Simulation summary

r2SCAN+rVV10 predicts that monolayer H-WTe2 on a polar monolayer of α-In2Se3 (2×2 on √3×√3 cells, rotated by 30°, the polar layer strained to fit, the polar layer's dipole away from H-WTe2, which lies on its sixfold side) (remark: not checked against measurements; rough, as the gap is nearly or fully closed) has a valence band edge of H-WTe2 relative to the vacuum below the polar layer of -4.074 eV, a conduction band offset (H-WTe2's edge minus the polar layer's) of 1.328 eV and a conduction band edge of H-WTe2 relative to the vacuum below the polar layer of -2.897 eV.